{"compound": "Am6MoO12", "space_group": "No. 148", "method": "r2SCAN", "electric field gradient (EFG) Vzz at molybdenum nuclei [×10²¹ V/m²]": 6.01, "EFG asymmetry parameter η at the Mo site": 0.00, "Mo quadrupolar coupling constant CQ (absolute value) [MHz]": 3.20, "highest pure quadrupole resonance frequency of molybdenum [MHz]": 0.960}
{"compound": "Zr2Ir9Zn", "space_group": "No. 123", "method": "r2SCAN", "electric field gradient (EFG) Vzz at zirconium nuclei [×10²¹ V/m²]": -0.80, "EFG asymmetry parameter η at the Zr site": 0.00, "Zr quadrupolar coupling constant CQ (absolute value) [MHz]": 3.42, "highest pure quadrupole resonance frequency of zirconium [MHz]": 1.03, "electric field gradient (EFG) Vzz at zinc nuclei [×10²¹ V/m²]": 0.88, "EFG asymmetry parameter η at the Zn site": 0.00}
{"compound": "La8CoIr2", "space_group": "No. 12", "method": "r2SCAN", "electric field gradient (EFG) Vzz at cobalt nuclei [×10²¹ V/m²]": 8.02, "EFG asymmetry parameter η at the Co site": 0.30, "Co quadrupolar coupling constant CQ (absolute value) [MHz]": 81.5, "highest pure quadrupole resonance frequency of cobalt [MHz]": 17.3}
{"compound": "BiNiSe", "space_group": "No. 156", "method": "r2SCAN+rVV10", "electric field gradient (EFG) Vzz at bismuth nuclei [×10²¹ V/m²]": 25.4, "EFG asymmetry parameter η at the Bi site": 0.00, "Bi quadrupolar coupling constant CQ (absolute value) [MHz]": 259, "highest pure quadrupole resonance frequency of bismuth [MHz]": 43.2, "electric field gradient (EFG) Vzz at nickel nuclei [×10²¹ V/m²]": 1.54, "EFG asymmetry parameter η at the Ni site": 0.00}
{"compound": "SmMn6Sn6", "space_group": "No. 191", "method": "r2SCAN", "electric field gradient (EFG) Vzz at manganese nuclei [×10²¹ V/m²]": -2.19, "EFG asymmetry parameter η at the Mn site": 0.02, "Mn quadrupolar coupling constant CQ (absolute value) [MHz]": 17.5, "highest pure quadrupole resonance frequency of manganese [MHz]": 5.25}
{"compound": "PtCrRhO6", "space_group": "No. 163", "method": "r2SCAN", "electric field gradient (EFG) Vzz at oxygen nuclei [×10²¹ V/m²]": -9.96, "EFG asymmetry parameter η at the O site": 0.98, "O quadrupolar coupling constant CQ (absolute value) [MHz]": 6.17, "highest pure quadrupole resonance frequency of oxygen [MHz]": 1.64}
{"compound": "CdZnMnTe3", "space_group": "No. 44", "method": "r2SCAN+rVV10", "electric field gradient (EFG) Vzz at manganese nuclei [×10²¹ V/m²]": -0.27, "EFG asymmetry parameter η at the Mn site": 0.77, "Mn quadrupolar coupling constant CQ (absolute value) [MHz]": 2.12, "highest pure quadrupole resonance frequency of manganese [MHz]": 0.583}
{"compound": "CuGaBr4", "space_group": "No. 112", "method": "r2SCAN+rVV10", "electric field gradient (EFG) Vzz at copper nuclei [×10²¹ V/m²]": -0.61, "EFG asymmetry parameter η at the Cu site": 0.00, "Cu quadrupolar coupling constant CQ (absolute value) [MHz]": 3.25, "highest pure quadrupole resonance frequency of copper [MHz]": 1.62, "electric field gradient (EFG) Vzz at gallium nuclei [×10²¹ V/m²]": -0.36, "EFG asymmetry parameter η at the Ga site": 0.78}